First-principles data

formula & system & theory & remark & mean length of the stretching bonds [Å] \\
\hline
amorphous SiO$_2$ surface model (OH coverage = 4.1 nm⁻²) & band of the antisymmetric Si-O stretch of O bonded to two Si (the higher in wavenumber of 2 such; one mode per cell) at the reacting site after the step O-H* + O-Si(nPr)Cl2* → (O)2Si(nPr)Cl* + HCl (earlier: Si(nPr)Cl3 binds at O-H and loses Cl as HCl), 1.5 nm² per periodic cell & rev-vdW-DF2 & one small patch, and a learned potential made the glass; the product may have lower forms & 1.643 \\